DFT results

Compound & Space group & Functional & Surface energy [J/m²] \\
\hline
CaIr$_2$Ge$_2$(001) slab & I4/mmm, No. 139 & r²SCAN+rVV10 & 1.25 \\